β-TiCu₄(001) slab, d_slab = 6.4 Å / DFT (PBEsol) / density of states within about 0.2 eV of the Fermi level: 0.539 states/eV per atom
NaIBr₃(100) slab [P1̄, #2], d_slab = 11.1 Å / N12-SX / computed smallest direct gap: 2.431 eV
NiBi2 [Pa-3], (110) surface, 9.2 Å film / HSE06 hybrid DFT / computed band gap: 0.00 eV
InAlBSb3 [Imm2] / r2SCAN meta-GGA / elastic Debye temperature: 275.2 K
SrHgO₂, (112̄0)-oriented slab, thickness ≈ 12 Å / r2SCAN meta-GGA / ionization potential: 4.59 eV
Fe₇Ga₃ [C2/m, #12] / r²SCAN+rVV10 / density of states within about 0.2 eV of the Fermi level: 0.436 states/eV per atom / spin polarisation near the Fermi level: -19.51 % / largest spin moment on one atom: 2.666 μB
Si₃C₂Ge(010) slab [Cm, #8], d_slab = 7.8 Å / r2SCAN meta-GGA / work function: 4.57 eV
SrWO₄ [C2/c, #15], nickel-on-tungsten substitution (Ni_W), on 1 of 4 sublattice sites / AM05 / net spin moment of the cell: 4 μB / largest spin moment on one atom: 1.439 μB